DFT results

Task: estimate the r2SCAN with half a core hole result for an O atom (neighbours Ga at 1.92 Å (which has 5 O), Zn at 1.92 Å (3 O), Zn at 1.97 Å (4 O); 3.32 Å from the defect) at an O vacancy (charge 0; the missing O was bonded to 1 In, 1 Ga and 2 Zn; nearest metals Ga at 1.8 Å, In at 2.3 Å, Zn at 2.5 Å, Zn at 2.5 Å and Zn at 3.2 Å) in amorphous InGaZnO4 (1 eV broadening, energy scale calibrated to ZnO's measured peak) (remark: not checked against measurements; a learned potential made the glass).
Answer: peak absorption cross section at the oxygen K edge (1st peak out of 2) 1.27 Mb and cross section at the 2nd of 2 maxima in the O K-edge NEXAFS 0.83 Mb